Computed values

compound	space group	method	permittivity at 633 nm (ε1)	permittivity at 633 nm (ε2)
Ba2CuPtO6	P-3m1	r2SCAN+U	6.0	2.0
orthorhombic MgPtSn2	#63	r²SCAN	-4.1	27
rhombohedral NbTeSe	#160	r2SCAN+rVV10	13	7.4
trigonal TaMo2	#164	r²SCAN	-1.8	23
Mg3PtAl3Sn2	P-62m	r²SCAN	8.3	42
FeAl3Si2	I4cm	r²SCAN	19	33
tetragonal Ag3As	#139	r²SCAN	-2.5	18
tetragonal Sr2Au4Zn3Bi	#115	r²SCAN	-13	18
tetragonal PdIn4Ga	#141	r²SCAN	-21	33
monoclinic BaCu2Zn2	#15	r²SCAN	-7.8	12
orthorhombic La2PtZn5	#63	r²SCAN	-10	16
MnIrAl2	I4/mmm	r²SCAN	7.7	20